the reaction Rh(acac)(cod)* → Rh(CH3C(O)CHC(CH2)O)(cod)* + H* on Rh(111) precovered with 5.7 CO per nm², 1.57 nm² cell, acac: acetylacetonate, cod: 1,5-cyclooctadiene by harmonic transition-state theory on r2SCAN+rVV10//rev-vdW-DF2 (remark: the same calculation in rev-vdW-DF2 missed its lab check on clean surfaces' barriers; the slab's lower magnetic state isn't used; may be too fast, as any rise to the separated fragments isn't counted) → log10 of the forward rate constant in s⁻¹ at 200 °C 10.0, log10 of the forward rate constant in s⁻¹ at 300 °C 10.5, log10 of the forward rate constant in s⁻¹ at 400 °C 10.9
rhombohedral antimony tritelluride, Rh incorporated on the Sb sublattice (RhSb) by r2SCAN+rVV10 → d_NN(Rh–Te) at q = 0 2.69 angstrom, off-center distance of the Rh dopant, charge state 0 0.32 angstrom